Crystal & System & Theory & Remark & Δ$_r$E for separately adsorbed species [eV] \\
\hline
CH$_3$CH$_2$OH* → CH$_3$CH$_2$O* + H* on Ru(0001) already carrying 9.8 × 10¹⁴ O adatoms/cm² & 1.02 nm² cell & rev-vdW-DF2 & not checked against measurements & 0.37 \\